Computed values

With DFT (r2SCAN), we obtain for SrPd12P6 in R-3m an unscreened plasma energy of the conduction electrons of 2.00 eV, a lowest plasmon energy ħω_pl of 17.50 eV, a plasmonic FOM (−Re ε/Im ε) at 633 nm of 0.13, a solar energy absorption of an opaque layer of 47 %, a visible light transmittance of a 10 nm film of 37 % and a hyperbolic spectral bandwidth Δ(ħω) of 0.00 eV.
Calculations on Al5 Pd4 Ti1 in P4/mmm with DFT (r2SCAN) yield an unscreened plasma energy of the conduction electrons of 5.21 eV, a lowest bare plasma energy over all polarisations of 4.88 eV, a lowest plasmon energy ħω_pl of 17.77 eV, a plasmonic FOM (−Re ε/Im ε) at 633 nm of 0.62, a solar energy absorption of an opaque layer of 36 % and a visible light transmittance of a 10 nm film of 39 %.
With DFT (r2SCAN), we obtain for In6 Mg1 Sn2 in P-3m1 an unscreened plasma energy of the conduction electrons of 5.80 eV, a lowest bare plasma energy over all polarisations of 3.79 eV, a lowest plasmon energy ħω_pl of 11.60 eV, a plasmonic FOM (−Re ε/Im ε) at 633 nm of 1.9, a solar energy absorption of an opaque layer of 13 % and a visible light transmittance of a 10 nm film of 12 %.
Calculations on Ag3 Au1 Mg3 Zn2 in P-62m with DFT (r2SCAN) yield an unscreened plasma energy of the conduction electrons of 6.28 eV, a lowest bare plasma energy over all polarisations of 5.66 eV, a lowest plasmon energy ħω_pl of 9.17 eV, a plasmonic FOM (−Re ε/Im ε) at 633 nm of 1.3, a solar energy absorption of an opaque layer of 21 % and a visible light transmittance of a 10 nm film of 25 %.
With DFT (r2SCAN), we obtain for Sr3YIn4 in P4/mmm an unscreened plasma energy of the conduction electrons of 4.43 eV, a lowest bare plasma energy over all polarisations of 3.67 eV, a lowest plasmon energy ħω_pl of 10.74 eV, a plasmonic FOM (−Re ε/Im ε) at 633 nm of 0.38, a solar energy absorption of an opaque layer of 37 % and a visible light transmittance of a 10 nm film of 29 %.
With DFT (r2SCAN), we obtain for BaIrIn4 in Pmma an unscreened plasma energy of the conduction electrons of 3.34 eV, a lowest bare plasma energy over all polarisations of 2.76 eV, a lowest plasmon energy ħω_pl of 11.76 eV, a plasmonic FOM (−Re ε/Im ε) at 633 nm of 0.16, a solar energy absorption of an opaque layer of 43 % and a visible light transmittance of a 10 nm film of 20 %.
Calculations on Au1 Nb1 Pd6 in P4/mmm with DFT (r2SCAN) yield an unscreened plasma energy of the conduction electrons of 4.41 eV, a lowest bare plasma energy over all polarisations of 3.25 eV, a lowest plasmon energy ħω_pl of 21.59 eV, a plasmonic FOM (−Re ε/Im ε) at 633 nm of 0.16, a solar energy absorption of an opaque layer of 37 % and a visible light transmittance of a 10 nm film of 11 %.
With DFT (r2SCAN), we obtain for LaIn3 in I4/mmm an unscreened plasma energy of the conduction electrons of 4.26 eV, a lowest bare plasma energy over all polarisations of 4.15 eV, a lowest plasmon energy ħω_pl of 11.74 eV, a plasmonic FOM (−Re ε/Im ε) at 633 nm of 0.69, a solar energy absorption of an opaque layer of 30 % and a visible light transmittance of a 10 nm film of 20 %.
Calculations on Au1 Co2 Si4 in R-3m with DFT (r2SCAN) yield an unscreened plasma energy of the conduction electrons of 5.71 eV, a lowest bare plasma energy over all polarisations of 2.63 eV, a lowest plasmon energy ħω_pl of 19.27 eV, a plasmonic FOM (−Re ε/Im ε) at 633 nm of 0.09, a solar energy absorption of an opaque layer of 44 % and a visible light transmittance of a 10 nm film of 41 %.
Calculations on Co1 Ir1 Ni1 V1 in Pmmm with DFT (r2SCAN) yield an unscreened plasma energy of the conduction electrons of 4.32 eV, a lowest bare plasma energy over all polarisations of 4.22 eV, a lowest plasmon energy ħω_pl of 23.95 eV, a plasmonic FOM (−Re ε/Im ε) at 633 nm of 0.03, a solar energy absorption of an opaque layer of 33 % and a visible light transmittance of a 10 nm film of 8 %.
With DFT (r2SCAN), we obtain for Ga1 Rh5 Zn6 in Immm an unscreened plasma energy of the conduction electrons of 4.26 eV, a lowest bare plasma energy over all polarisations of 3.53 eV, a lowest plasmon energy ħω_pl of 14.65 eV, a plasmonic FOM (−Re ε/Im ε) at 633 nm of 0.21, a solar energy absorption of an opaque layer of 41 % and a visible light transmittance of a 10 nm film of 24 %.
Calculations on Bi2 Pd1 Rh1 Sr1 in P21/m with r2SCAN+rVV10 yield an unscreened plasma energy of the conduction electrons of 4.07 eV, a lowest bare plasma energy over all polarisations of 3.07 eV, a lowest plasmon energy ħω_pl of 11.32 eV, a plasmonic FOM (−Re ε/Im ε) at 633 nm of 0.53, a solar energy absorption of an opaque layer of 42 % and a visible light transmittance of a 10 nm film of 48 %.
With DFT (r2SCAN), we obtain for Cu2 Rh1 Sr1 in R3m an unscreened plasma energy of the conduction electrons of 4.53 eV, a lowest bare plasma energy over all polarisations of 2.98 eV, a lowest plasmon energy ħω_pl of 6.75 eV, a solar energy absorption of an opaque layer of 47 %, a visible light transmittance of a 10 nm film of 31 % and a hyperbolic spectral bandwidth Δ(ħω) of 0.00 eV.
Calculations on Fe2NiIr in Pmmm with DFT (r2SCAN) yield an unscreened plasma energy of the conduction electrons of 3.69 eV, a lowest bare plasma energy over all polarisations of 2.40 eV, a solar energy absorption of an opaque layer of 37 %, a visible light transmittance of a 10 nm film of 9 %, a hyperbolic spectral bandwidth Δ(ħω) of 0.00 eV and an absorptive part ε2 of the interband dielectric function averaged from 800 to 2500 nm of 38.
Calculations on B12 Ca1 La1 in Fm-3m with DFT (r2SCAN) yield an unscreened plasma energy of the conduction electrons of 4.02 eV, a lowest plasmon energy ħω_pl of 1.46 eV, a width of the transparency window above the plasmon of 0.61 eV, a solar energy absorption of an opaque layer of 60 %, a visible light transmittance of a 10 nm film of 66 % and an absorptive part ε2 of the interband dielectric function averaged from 800 to 2500 nm of 5.6.
Calculations on La4 Sb3 in I-43d with r2SCAN+rVV10 yield an unscreened plasma energy of the conduction electrons of 2.03 eV, a lowest plasmon energy ħω_pl of 13.82 eV, a solar energy absorption of an opaque layer of 58 %, a visible light transmittance of a 10 nm film of 48 % and an absorptive part ε2 of the interband dielectric function averaged from 800 to 2500 nm of 18.